Computed values

We ran band alignment (HSE06, as a correction to r²SCAN+rVV10) on ordered Mg0.5Hg0.5SiP2 (110) (I-4) (against: GaP) (remark: from the mean of two faces 0.4 eV apart) and found that its ΔEc relative to GaP (HSE06) is -0.23 eV, its HSE06 hole injection barrier from GaP is 0.16 eV and its HSE06 min(CBO, VBO) vs. GaP is -0.23 eV.